First-principles data

* Bi2SbO6 (C2/c): HSE formation energy per atom -1.19 eV per atom